Calculated properties

NaBa2Cu3S5 [C2/m] | r2SCAN meta-GGA | CBM effective mass 0.59 m₀